Computed values

| Formula | Symmetry | Case | Method | Static dielectric constant |
|---|---|---|---|---|
| trigonal RbZnLuBr₆ | No. 149 | - | PBEsol | 8.0 |
| Ba6Se3Te2S | C2/m | - | PBEsol | 15.2 |
| tetragonal BaIn₂O₄ | No. 141 | constrained to the BaAu₂O₄ lattice | r2SCAN | 10.4 |
| orthorhombic CsHO | No. 36 | constrained to the RbHO lattice | r2SCAN | 8.5 |